Simulation summary

crystal	symmetry	system	method	remark	result	experiment
monoclinic ordered BeSnP$_{1.5}$Sb$_{0.5}$	No. 5	-	HSE06 hybrid DFT	-	mass density 4.537 g cm⁻³; average nearest-neighbor distance ⟨d$_{NN}$⟩ 2.305 angstrom; lattice parameter a 12.40 angstrom; cell parameter along the b axis 5.567 angstrom; unit-cell parameter c 5.553 angstrom; interaxial angle β in the conventional cell 116.2 degrees	-
CuAu-ordered GaAlN2	P-4m2	+2.25% shear strain between [100] and [001]	DFT (PBEsol)	without LO-TO splitting	highest optical phonon frequency at Γ 690 cm-1	-
rhombohedral rubidium hexafluoridobromate(V)	No. 166	-1.5% biaxial strain in the (10-10) plane	AM05	-	calculated energy band gap 4.12 eV	-
hexagonal Hf$_{4}$InPC$_{2}$	No. 187	-	PET-MAD-S 1.6 (machine-learned potential)	-	ΔE$_{f}$ -1.07 eV per atom	-
Zr5Cd	P4/mmm	-	PET-MAD-S 1.6 (machine-learned potential)	-	bulk modulus K 75 GPa	-
rhombohedral HfPt$_{2}$Te$_{6}$	No. 148	-	r²SCAN+D3(BJ)	-	calculated minimum direct band gap 0.541 eV	-
Ta2Nb2CN	P3m1	-1% biaxial strain in the (11-20) plane	r2SCAN meta-GGA	-	calculated energy band gap 0.00 eV	-
trigonal GaGeP	No. 156	+1.5% shear strain between [0001] and [11-20]	r2SCAN meta-GGA	-	strain energy E$_{s}$ 0.752 meV/atom; τ 0.760 GPa	-
monoclinic ZnIn$_{2}$SeS$_{3}$	No. 8	-	r²SCAN+D3(BJ)-ATM	-	calculated energy band gap 1.71 eV	-
tetragonal Ca$_{2}$CuAuO$_{4}$	No. 123	-	DFT (PBEsol)	-	ΔE$_{f}$ -1.61 eV per atom	-
tetragonal Y$_{6}$Pd$_{2}$Li$_{3}$Ag	No. 107	-	MACE-MPA-0 (machine-learned potential)	-	ΔE$_{f}$ -0.31 eV per atom	-
tetragonal gallium monophosphide	No. 107	-	r2SCAN meta-GGA	-	N(E) within ~0.2 eV of E$_{F}$ 0.343 states/eV per atom; mean carrier speed at the Fermi energy 8.467 10⁵ m/s; ħω_p (directional average) 6.512 eV; basal-plane Drude plasma energy ħω_p 7.614 eV; unscreened plasma frequency along c 3.357 eV; ρ × λ (directional average) 11.39 10⁻¹⁶ Ω m²	-
rhombohedral KBr$_{2}$	No. 166	-	r2SCAN meta-GGA	-	mass density 2.417 g cm⁻³; average nearest-neighbor distance ⟨d$_{NN}$⟩ 2.875 angstrom; lattice parameter a 5.361 angstrom; unit-cell parameter c 32.95 angstrom; average Br-site bond length (first coordination sphere) 2.713 angstrom	-
orthorhombic Pb$_{3}$ZnSSe$_{3}$	No. 38	-	HSE06 hybrid DFT	-	ΔE$_{f}$ -0.57 eV per atom	-
rhombohedral SnZrCl$_{6}$	No. 148	+0.8% uniaxial strain along [0001]	HSE06 hybrid DFT	-	calculated minimum direct band gap 3.376 eV; strain energy E$_{s}$ 0.112 meV/atom; uniaxial stress (tension positive) 0.148 GPa	-
B1 zirconium(III) nitride	-	-3% uniaxial strain along [111]	DFT (PBEsol)	-	electrical resistivity at 300 K 10.8 μΩ-cm	unstrained ZrN (Fm-3m): resistivity 20 μΩ cm (ceramic)